Computed values

LiVSi2O6 (P21/c) | r²SCAN+U shifted to the HSE06 gap | n(589 nm) at 35° from c 1.71 | b-axis refractive index at 589 nm 1.77 | refractive index n at 49° from [100] (λ = 589 nm) 1.78
Cs2MnSnBr6 (cesium manganese tin bromide) (Fm-3m) | HSE06 hybrid DFT | calculated smallest direct band-gap energy E_g,dir 2.81 eV | calculated electronic band gap E_g with SOC included 2.68 eV
Rb3K2OsO6 (rubidium potassium osmium oxide) (C2/m) | r2SCAN meta-GGA | electron effective mass along an axis tilted 2 degrees from [101] 1.5 mₑ | effective mass of electrons along the crystallographic b axis 6.3 mₑ | electron effective mass along an axis tilted 2 degrees from [10−1] 9.0 mₑ
K2NpO2Cl4 (C2/m) | r²SCAN+U | calculated smallest direct band-gap energy E_g,dir 2.07 eV | calculated electronic band gap E_g with SOC included 1.69 eV
intermetallic Ti3Ir2Pd (P4/mmm) | r2SCAN meta-GGA | incompressibility 206 GPa
intermetallic Ba2Ag4Zn3Al (P-4m2) | r2SCAN meta-GGA | avg. Bader charge (Ba) 1.26 e | avg. Bader charge (Ag) -0.79 e | avg. Bader charge (Zn) -0.02 e | avg. Bader charge (Al) 0.69 e
NaGaCl3 (sodium gallium chloride) (P21/m) | r²SCAN+rVV10 | energy above the hull (EAH) 0.0 meV per atom | cohesive energy per atom 3.27 eV/atom | density 2.57 g cm⁻³
BaTiSe3 (C2221) | r²SCAN+rVV10 | electric field gradient V_zz at Ba 4.25 ×10²¹ V/m² | η_Q(Ba) 0.13 | modulus of the barium nuclear quadrupole coupling e²Qq/h 24.3 MHz | highest Ba NQR frequency 12.2 MHz | electric field gradient V_zz at Ti -2.71 ×10²¹ V/m² | η_Q(Ti) 0.38